compound	symmetry	theory	Neel temperature [K]	mean field temperature [K]	Curie Weiss temperature [K]	magnon bandwidth [meV]	fastest magnon speed [km/s]	slowest magnon speed [km/s]
CuMoO3F2	P21/m	r2SCAN+U	6.8	9.1	0.43	7.1	2.2	0.64